When a Ni atom (bonded to 4 C, and to 2 Ni and 2 Al of the surface) of intact adsorbed Ni(CO)4 on clean (110)-oriented NiAl surface (θ = 1.08 nm⁻²) is calculated with RPBE ΔSCF on r2SCAN+rVV10 geometries (remark: not checked against measurements; partly dissociated, with a bond stretched by over 18%; at best metastable, as a reacted form is lower; less sure for a transition metal in a compound), the core-level Ni 2p3/2 binding-energy shift (relative to Ni bonded to 4 C in gaseous Ni(CO)4, after adding the adsorbate-free surface's work function) is -2.88 eV.
We ran RPBE ΔSCF on r2SCAN+rVV10 geometries on a surface Ni atom (bonded to 4 Si, and to Al of the adsorbate; 0.1 Å below the adsorbate-free surface's top heavy atom) beside reacted AlMe2(OiPr) (split into C4H10AlO (on Ni and Si) and CH3 (on Si)) on pristine (010) facet of Pnma NiSi (smallest lattice constant b) (θ = 0.44 nm⁻²) (remark: its lab check passed, but had no case like this; the thin slab distorts; the surface is metastable, as it has a lower form; other products may be lower) and found that its core-level Ni 2p3/2 binding-energy shift (relative to the substrate's own line) is -0.45 eV.